crystal, symmetry, system, theory, substitution energy [eV]
As2In4NP, "Pmm2, No. 25", "Si_P center, 1 out of 4", r2SCAN, 1.8